{"compound": "krypton", "space_group": "No. 225", "system": "pressurized to 3 GPa", "method": "PBEsol+D3", "volume per atom [A^3/atom]": 32.7}
{"compound": "BaCa2Zn2MgCd", "space_group": "R3m", "method": "PET-OMAD-S (machine-learned potential)", "polycrystalline shear modulus in the Voigt-Reuss-Hill approximation [GPa]": 8.27, "modulus of elasticity (Hill average) [GPa]": 22.12, "elastic tensor component C11 [GPa]": 46.16, "elastic tensor component C12 [GPa]": 25.23, "elastic tensor component C13 [GPa]": 21.05, "elastic tensor component C33 [GPa]": 18.47}